r²SCAN+SOC run on Zr4InC2Se (space group P-6m2), neutral In vacancy, 32-atom cell finished: D(E) averaged from about 0.4 eV below to about 0.4 eV above EF = 0.322 states/eV per atom
r²SCAN run on Pu (space group Fddd), (010) surface, 12.4 Å film finished: mean distance to the closest neighbouring atom = 2.340 Å, slab thickness d between the centres of the outermost atoms = 10.90 Å, minimum nearest-neighbour distance = 2.288 Å